At the LAK ΔSCF on r2SCAN geometries level, an O atom (neighbours Ga at 1.84 Å (which has 4 O), Ga at 1.87 Å (4 O), Zn at 1.97 Å (4 O)) in melt-quenched amorphous InGaZnO4 (quench rate 3 K/ps) (non-defective cell, melt-quench realization 4) (remark: not checked against measurements; a learned potential made the glass) shows an O 1s XPS binding energy shift vs. the mean over O atoms in the defect-free film of 0.61 eV.

According to rev-vdW-DF2//r2SCAN+rVV10, the reaction O-H* + BuCCH → O-(BuCCH·H)* (BuCCH = 1-hexyne) on a-SiO2 (4.1 OH/nm²) (lateral cell area: 1.45 nm²) (remark: r2SCAN+rVV10 missed its lab check on barriers; one patch of a glass that a learned potential made; the slab has a lower form) has an E_a from the adsorbed state of 1.40 eV and a transition-state energy referenced to the reactants at infinite separation of 0.51 eV.